Computed values

According to PBEsol on HSE06 geometries, Pt on Ge's site in diamond-cubic Ge in Fd-3m (at the measured lattice, charge -1, spin 1/2, about Cs symmetry, nucleus: Ge with 1 Pt at 2.39 Å and 3 Ge at 2.44 to 2.49 Å, 2.39 Å from the atom with the most spin, mean of 2 alike) (remark: not a gapped ground state in this method; sensitive to the k-mesh; rough, as it's sensitive to the k-mesh; the isotropic part lacks core polarization) has a ⁷³Ge Fermi contact hyperfine interaction of -23.4 MHz and a ⁷³Ge axial hyperfine parameter b (defined by A∥ = a + 2b) of -2.14 MHz.